First-principles data

When L21 MnCo2Sn is calculated with PBEsol+DMFT, the largest persistent d-electron local moment in the paramagnet is 3.560 μ_B and the maximum instantaneous local moment of a d shell is 3.708 μ_B.
When VSe4 (space group P4/mcc) (on the lattice of NbSe4) is calculated with HSE06, the calculated E_gap is 0.00 eV.